{"compound": "orthorhombic BaCuO2", "space_group": "Cmcm, No. 63", "method": "the spin-polarised Bethe-Salpeter equation (on G0W0's levels from HSE06)", "energy of the lowest d-d exciton by the Bethe-Salpeter equation [eV]": 2.07}